Within r2SCAN+rVV10, the reaction O-Zr(NMe2)3* + H2O → O-Zr(NMe2)2(OH)* + HNMe2 (co-reactant's ligand exchange; following O-H* + Zr(NMe2)4 → O-Zr(NMe2)3* + HNMe2; the grafted Zr is bonded to one O and one OH of the surface) on α-cristobalite SiO2(101) with 4.9 single silanols per nm² (1.63 nm² cell) (remark: other bonds change too; the starting surface has a lower form) is found to have a d(Zr–O) at the TS (bond formed) of 2.21 angstrom, a d(H–O) at the TS (bond formed) of 1.46 angstrom, a d(H–N) at the TS (bond formed) of 1.31 angstrom, a TS bond length of the shorter of the two O–H bonds that are cleaved of 1.04 angstrom, a transition-state interatomic distance of the O–H bond broken in the reaction, larger of two values of 1.19 angstrom and a transition-state interatomic distance of the Zr–N bond broken in the reaction of 2.19 angstrom.

A Zn atom (bonded to 4 O; 2.71 Å from the defect) at an O vacancy (charge 0; the missing O was bonded to 1 Ga and 2 Zn; nearest metals Zn at 1.6 Å, Ga at 1.7 Å, Zn at 1.8 Å, Zn at 2.7 Å and Zn at 3.3 Å) in glassy InGaZnO<sub>4</sub> was studied in HSE06 on r2SCAN geometries (remark: such values missed their lab check; a learned potential made the glass), where its ⁶⁷Zn quadrupolar coupling constant C_Q equals 11.0 MHz.